Computed values

cubic magnesium iridium arsenide (Mg4Ir7As6) in Im-3m, (2 1 1)-oriented surface; DFT-r2SCAN; work function: 4.1 eV
monoclinic TlAgZn7Be7S16 in Cm; r2SCANh; calculated band gap: 1.6 eV